DFT results

copper(II) metasilicate in R3̄, rhombohedral by HLE17 -> density of states within about 0.2 eV of the Fermi level 0.545 states/eV per atom, spin polarisation near the Fermi level -100 %, largest spin moment on one atom 0.562 μB
ordered Y₂Mg₀.₅Zn₀.₅ in P4/mmm, tetragonal by r2SCAN meta-GGA (remark: without LO-TO splitting) -> highest zone-center phonon 224 cm⁻¹
Hf3SnO8 in I-42m, +1.2% biaxial strain in the (001) plane by r2SCAN meta-GGA -> lowest optical phonon at the zone centre (negative if imaginary) 47.50 cm⁻¹, mean electronic relative permittivity 4.699, long-wavelength refractive index (mean over directions) 2.168, birefringence (extraordinary less ordinary index) -0.111
TiNiCuAl in F4̄3m, cubic, (001) in-plane biaxial strain of -0.5% by MACE-MPA-0 (machine-learned potential) -> energy relative to the unstrained cell 0.272 meV/atom, mean in-plane stress, positive in tension -0.653 GPa